Computed values

Task: estimate the rev-vdW-DF2 result for orthorhombic ReVMo2S8 (Imm2, No. 44) (-1.2% biaxial strain in the (010) plane).
Answer: V/N 17.2 Å^3/atom

Q: What does PET-OMat-S (machine-learned potential) give for GdHfN2 (R-3m)?
A: The compression modulus is 191 GPa.

Q: What does HSE give for BaTl2Se2O8 (R-3m) (+5.4% shear strain between [0001] and [11-20])?
A: The mean nearest-neighbour distance is 1.902 Å, the shortest O–neighbor distance in the first coordination shell is 1.639 Å and the longest O–X distance (X = first-shell neighbor) is 1.643 Å.

Task: estimate the r2SCAN+D4 result for CO<sub>2</sub>-III.
Answer: hole effective mass (harmonic mean over directions) 2.720 m_e

Task: estimate the GGA-PBEsol result for Ca<sub>2</sub>Ga<sub>3</sub>LaPdPt<sub>2</sub> (Amm2) (at 3 gigapascals).
Answer: N(E) within ~0.2 eV of E<sub>F</sub> 0.540 states/eV per atom

Task: estimate the SevenNet-0 (machine-learned potential) result for C<sub>5</sub>STi<sub>6</sub> (C2/m).
Answer: ΔH<sub>f</sub> -1.04 eV atom⁻¹

Task: estimate the GGA-PBEsol result for CrF<sub>6</sub>Fr (R-3m) (magnetic ordering: ferromagnetic) (remark: doubtful: the average over energy may be far from the value at the Fermi level itself, and can even change the other way).
Answer: N(E) within ~0.4 eV of E<sub>F</sub> 0.521 states/eV per atom

Q: What does GGA-PBEsol give for FeNi<sub>2</sub>V (P4/mmm) ((001) plane strained biaxially by -0.5%) (remark: doubtful)?
A: The N(E) within ~0.2 eV of E<sub>F</sub> is 0.786 states/eV per atom, the average band velocity magnitude at E<sub>F</sub> is 1.836 10⁵ m/s, the degree of spin polarisation around E<sub>F</sub> is -85.32 %, the largest local magnetic moment (spin contribution) is 1.399 Bohr magnetons, the elastic strain energy is 0.680 meV per atom and the mean in-plane stress (negative in compression) is -1.653 GPa.

Task: estimate the vdW-DF2 result for Ca3Cu2Hg2P4 (P-3m1).
Answer: ΔH<sub>f</sub> -0.64 eV atom⁻¹

Task: estimate the r2SCAN+D3(BJ) result for Hf2ZrTiSe8 (P2).
Answer: shortest Ti–neighbor distance in the first coordination shell 2.576 Å and longest Ti–X distance (X = first-shell neighbor) 2.590 Å

Q: What does BEEF-vdW give for Sr3SnS (Pm-3m) (remark: doubtful: the gap is so narrow that the bands may be crossed or inverted)?
A: The computed smallest direct gap is 0.061 eV.

Q: What does PET-OMat-S (machine-learned potential) give for Al<sub>3</sub>Rh<sub>3</sub>Si (R-3m)?
A: The G<sub>VRH</sub> is 52.90 GPa, the aggregate Young's modulus Y (VRH) is 143.9 GPa, the elastic stiffness constant C<sub>11</sub> is 277.7 GPa, the elastic stiffness constant C<sub>12</sub> is 143.9 GPa, the elastic stiffness constant C<sub>13</sub> is 107.0 GPa and the elastic stiffness constant C<sub>33</sub> is 280.1 GPa.

Q: What does r²SCAN give for B<sub>4</sub>Cr<sub>2</sub>InV (Pmmm)?
A: The compression modulus is 216 GPa.

Task: estimate the HSE12s+SOC result for CaIrGaSn (Cmc21).
Answer: N(E) within ~0.2 eV of E<sub>F</sub> 0.385 states/eV per atom

Q: What does r2SCAN+D4 give for CH4N2Se (P-421m) (+3% biaxial strain in the (001) plane) (remark: doubtful: the result may have an error that comes from the set-up or the analysis)?
A: The m<sub>e</sub>* is 2.07 m_e.

Task: estimate the r2SCAN+SOC result for Cu<sub>3</sub>In<sub>8</sub>Ir (Pm-3m) (at 3 gigapascals).
Answer: V/N 20.2 Å^3/atom